Calculated properties

orthorhombic NbCrP in Pnma, #62 by PBE => density 7.14 g/cm³, energy above competing phases -54 meV/atom, cohesive energy 5.61 eV/atom, states at Fermi level 0.84 per eV per atom